First-principles data

* SnSi4Ge2C (Pm), +2% biaxial strain in the (001) plane, other dimensions held: AM05 calculated bandgap energy 0.00 eV
* In2PSb (C2/m): r2SCAN mean atomic volume 24.4 Å³/atom
* Ti5Ge (Cmmm, No. 65), in the unit cell of Ti5Sn: r2SCAN average nearest-neighbour interatomic distance 2.848 Å, average Ge-site bond length (12 nearest neighbors) 2.939 Å
* Na3YP2O8 (C2/m, No. 12): PBEsol compression modulus 64 GPa